Computed values

r²SCAN predicts that TlPt2S3 (P-3m1) has a phonon thermal conductivity κph in the direction where it is highest, from the Boltzmann equation with r2SCAN at room temperature of 3.11 W m⁻¹ K⁻¹.
r²SCAN predicts that CuPt-ordered GaAs0.5P0.5 has a phonon thermal conductivity κph in the direction where it is highest, from the Boltzmann equation with r2SCAN at room temperature of 43.44 W m⁻¹ K⁻¹.
r²SCAN predicts that BaBS3 (P2_1/c, No. 14) (temperature: 300) has a phonon thermal conductivity κph in the direction where it is highest, from the Boltzmann equation with r2SCAN at room temperature of 1.08 W m⁻¹ K⁻¹, a mean κ_lat at room temperature with no phonon–isotope scattering (r2SCAN phonon BTE) of 0.80 W m⁻¹ K⁻¹, a τ_4ph⁻¹/τ_tot⁻¹ for heat-carrying modes (r2SCAN-BTE, T = 300 K) of 19.0 %, a κ-weighted median phonon MFP (r2SCAN, BTE, 300 K) of 13.7 nm, a r2SCAN-BTE κl ∥ a at room temperature of 0.87 W m⁻¹ K⁻¹ and a lattice thermal conductivity along the b axis at room temperature (BTE, r2SCAN) of 0.70 W m⁻¹ K⁻¹.
r²SCAN gives Zn2MoO4(TeO3) (P2_1, No. 4) a phonon thermal conductivity κph in the direction where it is highest, from the Boltzmann equation with r2SCAN at room temperature of 1.70 W m⁻¹ K⁻¹.
r²SCAN gives Ba2GeAs2 (P2_1/c, No. 14) a phonon thermal conductivity κph in the direction where it is highest, from the Boltzmann equation with r2SCAN at room temperature of 1.62 W m⁻¹ K⁻¹ and a r2SCAN isotope effect P = (κ_pure − κ_nat)/κ_nat on the lattice thermal conductivity at room temperature of 0.4 %.
r²SCAN gives TlV3O8 (P2_1/m, No. 11) a phonon thermal conductivity κph in the direction where it is highest, from the Boltzmann equation with r2SCAN at room temperature of 1.68 W m⁻¹ K⁻¹.
r2SCAN+rVV10 gives CdP4 (P21/c) a phonon thermal conductivity κph in the direction where it is highest, from the Boltzmann equation with r2SCAN at room temperature of 1.71 W m⁻¹ K⁻¹.
r2SCAN+rVV10 gives Rb2GeP2 (Ibam, No. 72) a phonon thermal conductivity κph in the direction where it is highest, from the Boltzmann equation with r2SCAN at room temperature of 3.40 W m⁻¹ K⁻¹.